Computed values

- orthorhombic Ba2BiMgSb (100) in No. 36, top layer Ba2BiMgSb, then Ba2BiMgSb: r2SCAN+rVV10 vertical relaxation of surface magnesium (negative towards the centre of the slab) -0.06 angstrom, vertical relaxation of surface antimony (negative towards the centre of the slab) -0.10 angstrom, vertical relaxation of surface bismuth (negative towards the centre of the slab) 0.15 angstrom
- orthorhombic Ba2Bi2Zn in No. 72, point defect C_{Bi}, in the growth regime where the defect forms most readily: r2SCAN+rVV10 with HSE06 band edges (remark: further charges may be stable) defect formation energy at the valence band maximum (q = +1) 3.93 eV, defect formation energy at the valence band maximum (q = -1) 4.04 eV
- orthorhombic calcium titanate (010), top layer CaO, then O, from the bulk band edges: HSE CBM depth below vacuum 1.2 eV
- SrRuF6 in P-1, (01-1) surface, ending in F over F, F and SrRu: r²SCAN μ_loc (topmost Ru atoms) 1.13 μ_B
- trigonal AlFe2 (10-10) in No. 164, top layer a half-occupied layer of Al, then Fe: r²SCAN isotropic part of the surface stress tensor (positive for tension) 2.4 N/m
- hexagonal CuLa3S7Si (11-20) in No. 173, top layer La, then LaS: r²SCAN theoretical surface band gap 1.18 eV
- monoclinic potassium erbium tungstate in No. 15, point defect V_{K} (q = 0), potassium-rich environment: r²SCAN formation energy of the unrelaxed defect 6.11 eV, change in total magnetic moment excluding 4f moments 0.8 μ_B
- Sr2ScSbO6 in P21/c, (010) surface, ending in 2 O over Sr2ScSbO2: r²SCAN surface energy 1.5 J m-2
- rhombohedral In6O12Te in No. 148, point defect Te_{In}: r2SCAN with HSE06 band edges (remark: further charges may be stable) (3+/+) charge transition level above the VBM 1.85 eV, (3+/+) charge transition level below the CBM 1.02 eV
- monoclinic Ag2CdP2S6 in No. 15: r2SCAN+rVV10 energy cost of exfoliation per unit area (ΔE_exf) 19.6 meV/Å², exfoliation energy 63 meV/atom, ionisation energy of the monolayer 6.34 eV, depth of the monolayer conduction band minimum below the vacuum level 3.85 eV, overall nucleus-to-nucleus thickness of the 2D sheet 3.53 angstrom
- moganite (SiO2) in C2/c, (110) surface, ending in Si over O, from the bulk band edges: r²SCAN CBM depth below vacuum 1.7 eV [measured: SiO2 (amorphous): electron affinity 0.9 eV (298 K)]
- NZP-type BaO24P6Zr4 (10-14), top layer O, then Zr2O2, from the bulk band edges: HSE E_vac − E_VBM 8.4 eV
- c-silicon, Ge_{Si}–N_{i} complex: HSE binding energy Eb for Fermi level at the valence band maximum (> 0 is attractive) 0.10 eV, binding energy Eb for Fermi level in the middle of the gap (> 0 is attractive) 0.09 eV, binding energy Eb for Fermi level at the conduction band minimum (> 0 is attractive) 0.02 eV, binding energy Eb for neutral defects (> 0 is attractive) 0.09 eV
- monoclinic Ag4CdS7Si2 in No. 9, point defect S_{Si}, Wyckoff site 4a, x = 0.14, y = 0.19, z = 0.72: r2SCAN with HSE06 band edges (remark: further charges may be stable) (0/2-) charge transition level above the VBM 1.48 eV, (0/2-) charge transition level below the CBM 0.90 eV
- orthorhombic AuKS5 (010) in No. 72, top layer S, then 2 S and AuS2: r²SCAN surface energy 0.1 J m-2
- SrSnV2O8 in C2/c, O vacancy, site 8f at 0.23 0.23 0.21: r2SCAN with HSE06 band edges ZPL energy for hole capture by the +1 charge state 2.71 eV, relaxation energy for hole capture in charge state +1 1.10 eV, mean phonon energy ħω for hole capture at q = +1 77 meV, S (Huang–Rhys, lower bound) for h⁺ capture at q = +1 14.3, classical hole capture barrier (q = +1) 0.59 eV, PL peak position for radiative hole capture by the +1 charge state 1.61 eV
- monoclinic F5PdZn (11-1) in No. 15, top layer Zn, then 2 F, from the bulk band edges: HSE CBM depth below vacuum 6.5 eV
- orthorhombic NbRhSi (210) in No. 62, top layer Si, then Nb: r²SCAN vertical relaxation of surface silicon (negative towards the centre of the slab) 0.01 angstrom
- tetragonal NbO4Zr (101) in No. 109, top layer O, then NbO2, O and Nb: r²SCAN work function φ 4.3 eV
- monoclinic Au2CsF7 in No. 15, point defect O_{F}, 4e site at (0, 0.68, 0.25), most favorable growth conditions for the defect: r2SCAN with HSE06 band edges (remark: further charges may be stable) defect formation energy at the valence band maximum (q = 0) 1.36 eV, defect formation energy at the valence band maximum (q = -1) 4.28 eV
- monoclinic hafnium oxide in No. 14, point defect Pb_{Hf}: r2SCAN with HSE06 band edges (remark: further charges may be stable) full width at half maximum of the emission band at 300 K for hole capture at charge -2 0.59 eV
- cubic AsGa4Sb3 in No. 215, point defect O_{As}, in the growth regime where the defect forms most readily: r2SCAN+rVV10 with HSE06 band edges formation energy with the Fermi level at midgap 3.06 eV
- monoclinic copper diphosphide (100) in No. 14, top layer Cu, then P: r²SCAN surface energy 0.5 J m-2
- alpha-quartz GeO2 in P3121, Si on Ge's site next to a vacancy of Ge: HSE (remark: Si_Ge–v_Ge(-4) may not be converged; Si_Ge–v_Ge can rearrange into a lower defect; shallow levels aren't counted) minimum stable charge -4 e